DFT results

[PBEsol+D3] SrLaAgS2Te in Cmcm, Bi substituting for Te, 25% Bi (remark: doubtful: the k-mesh, or the interpolation on it, may be too coarse): total spin magnetic moment of the cell = 0.197 μB, maximum local spin moment = 0.091 μB
[HSE12s] niobium diselenide (NbSe2) in P63/mmc, vanadium-on-niobium substitution (site 1 of 2), 1 in 12: total spin magnetic moment of the cell = 3.12 μB, maximum local spin moment = 2.286 μB
[HSE06+D3(BJ)] ordered GaSe0.75S0.25 in Pmn21, neutral gallium-site vacancy (site 1 of 4), 32-atom cell (remark: doubtful): total spin magnetic moment of the cell = 0.500 μB, maximum local spin moment = 0.059 μB
[r²SCAN] FrLiWO4 in I-4, neutral O interstitial, 28-atom cell: total spin magnetic moment of the cell = 2 μB, maximum local spin moment = 1.486 μB
[r²SCAN+D3(BJ)] potassium hexafluoroiridate(IV) (K2IrF6) in P-3m1, neutral fluorine-site vacancy, 27-atom cell: total spin magnetic moment of the cell = 2 μB, maximum local spin moment = 0.514 μB
[HSE] uranium oxysulphide (UOS) in P4/nmm, bromine-on-sulfur substitution, 1 in 8: total spin magnetic moment of the cell = 16.93 μB, maximum local spin moment = 1.750 μB
[HSE] Rb2PuCl6 in P-3m1, bismuth-on-plutonium substitution, 16.7% Bi: total spin magnetic moment of the cell = 19 μB, maximum local spin moment = 4.239 μB
[WC] ordered Mg0.25Zn0.75S0.75Te0.25 in Pm, lithium-on-zinc substitution (site 3 of 3), 16.7% Li (remark: doubtful): total spin magnetic moment of the cell = 0.250 μB, maximum local spin moment = 0.048 μB